Computed values

the reaction CH3C(CH2)C(CH2)(CH3)O* → dmbd* + O* on Ru(0001), dmbd: 2,3-dimethylbutadiene; rev-vdW-DF2; C-O distance in the transition state (breaking bond) 1.80 Å; magnitude of the transition state's imaginary frequency (rigid slab) 395 cm-1; net Bader charge on the adsorbate in the transition state -0.94 e; zero-point correction to the forward barrier -0.02 eV
elementary step HCHO* + * → CH2* + O* on Co(0001); rev-vdW-DF2; C-O distance in the transition state (breaking bond) 1.81 Å; magnitude of the transition state's imaginary frequency (rigid slab) 532 cm-1; net Bader charge on the adsorbate in the transition state -0.97 e; zero-point correction to the forward barrier -0.06 eV
CH2OH* fragmentation step giving CH2* + OH* on an Mo(111) slab; rev-vdW-DF2; C-O distance in the transition state (breaking bond) 1.90 Å; magnitude of the transition state's imaginary frequency (rigid slab) 438 cm-1; net Bader charge on the adsorbate in the transition state -0.78 e; zero-point correction to the forward barrier -0.08 eV
elementary step HCO* + * → CH* + O* on Rh(211); rev-vdW-DF2; C-O distance in the transition state (breaking bond) 1.87 Å; magnitude of the transition state's imaginary frequency (rigid slab) 535 cm-1; net Bader charge on the adsorbate in the transition state -0.81 e; zero-point correction to the forward barrier -0.02 eV
surface dissociation step CO(ad) → C(ad) + O(ad) on CoSi2(110), Co/Si termination; rev-vdW-DF2 (remark: a much lower path may exist); C-O distance in the transition state (breaking bond) 1.78 Å; magnitude of the transition state's imaginary frequency (rigid slab) 436 cm-1; net Bader charge on the adsorbate in the transition state -2.08 e; zero-point correction to the forward barrier -0.07 eV
*HCHO → *CH2 + *O on the Al/Rh-terminated RhAl(110) facet; rev-vdW-DF2; C-O distance in the transition state (breaking bond) 2.06 Å; magnitude of the transition state's imaginary frequency (rigid slab) 296 cm-1; net Bader charge on the adsorbate in the transition state -1.44 e; zero-point correction to the forward barrier -0.08 eV
reaction COH* → OH* + C* on Mo/Si-terminated tetragonal MoSi2(110); rev-vdW-DF2; C-O distance in the transition state (breaking bond) 1.97 Å; magnitude of the transition state's imaginary frequency (rigid slab) 366 cm-1; net Bader charge on the adsorbate in the transition state -2.17 e; zero-point correction to the forward barrier -0.06 eV
CH2OH* → CH2* + OH* on Al-terminated RuAl(100); rev-vdW-DF2; C-O distance in the transition state (breaking bond) 2.31 Å; magnitude of the transition state's imaginary frequency (rigid slab) 204 cm-1; net Bader charge on the adsorbate in the transition state -1.41 e; zero-point correction to the forward barrier -0.13 eV
reaction CO* → C* + O* on Mo/N-terminated β-Mo2N(001); rev-vdW-DF2; C-O distance in the transition state (breaking bond) 1.83 Å; magnitude of the transition state's imaginary frequency (rigid slab) 535 cm-1; net Bader charge on the adsorbate in the transition state -1.63 e; zero-point correction to the forward barrier -0.04 eV
*CH3C(O)CHC(CH2)O → *CH3CCHC(CH2)O + *O on the Ni/Si-terminated NiSi(111) facet; rev-vdW-DF2 (remark: the barrier may be far too high, as the path may not begin at the reactant's lowest pose); C-O distance in the transition state (breaking bond) 1.95 Å; magnitude of the transition state's imaginary frequency (rigid slab) 326 cm-1; net Bader charge on the adsorbate in the transition state -3.02 e; zero-point correction to the forward barrier -0.05 eV
elementary step HCO* + * → CH* + O* on Ir(211); rev-vdW-DF2; C-O distance in the transition state (breaking bond) 1.83 Å; magnitude of the transition state's imaginary frequency (rigid slab) 542 cm-1; net Bader charge on the adsorbate in the transition state -0.82 e; zero-point correction to the forward barrier -0.05 eV
elementary step CCO* + * → C2* + O* on W(110); rev-vdW-DF2; C-O distance in the transition state (breaking bond) 1.58 Å; magnitude of the transition state's imaginary frequency (rigid slab) 320 cm-1; net Bader charge on the adsorbate in the transition state -1.97 e; zero-point correction to the forward barrier -0.04 eV
elementary step CCCHO* + * → CHCC* + O* on Cu(111); rev-vdW-DF2; C-O distance in the transition state (breaking bond) 2.08 Å; magnitude of the transition state's imaginary frequency (rigid slab) 261 cm-1; net Bader charge on the adsorbate in the transition state -1.47 e; zero-point correction to the forward barrier -0.07 eV
surface reaction CH3C(CH3)O* → CH3CCH3* + O* on the Al-terminated γ-TiAl(110) surface; rev-vdW-DF2; C-O distance in the transition state (breaking bond) 2.10 Å; magnitude of the transition state's imaginary frequency (rigid slab) 151 cm-1; net Bader charge on the adsorbate in the transition state -1.78 e; zero-point correction to the forward barrier -0.08 eV
*HCO → *CH + *O on the Al/Co-terminated CoAl(110) facet; rev-vdW-DF2; C-O distance in the transition state (breaking bond) 1.72 Å; magnitude of the transition state's imaginary frequency (rigid slab) 459 cm-1; net Bader charge on the adsorbate in the transition state -1.61 e; zero-point correction to the forward barrier -0.05 eV